HSE06 on r2SCAN geometries predicts that an O atom (bonded to 3 In and 1 Ga at 1.88 to 2.32 Å) in amorphous InGaZnO4 generated with a cooling rate of 270 K/ps (quenched structure 8, no defects) (remark: such values missed their lab check; a learned potential made the glass; the sign means little, as η is near 1) has an electric quadrupole coupling constant C_Q of the O-17 nucleus of 2.08 MHz.